First-principles data

Sc2OCl2 (C2/m) by r²SCAN+rVV10 → elastic stiffness C44 40.9 GPa, elastic stiffness C55 9.4 GPa, elastic stiffness C66 9.8 GPa, elastic stiffness C15 0.4 GPa, elastic stiffness C25 -3.3 GPa, elastic stiffness C35 -7.7 GPa
ZnCr2O7 (P21) by r²SCAN → average Bader volume of Zn 9.8 Å³, average Bader volume of Cr 7.4 Å³, average Bader volume of O 17.5 Å³